Computed values

| compound | system | theory | remark | Al 2p3/2 XPS peak position on a Fermi-referenced binding-energy scale calibrated with one measured line [eV] |
|---|---|---|---|---|
| bare NiAl (110) substrate | surface Al atom (bonded to 6 Ni and 3 Al, and to Cl of the adsorbate; 0.1 Å above the adsorbate-free surface's top heavy atom; one of 4 alike) beside intact adsorbed ZrCl4, adsorbate coverage of 1.08 per nm² | r2SCAN ΔSCF on r2SCAN+rVV10 geometries | its lab check passed, but had no case like this; its calibration, in a metal, may not carry over | 72.78 |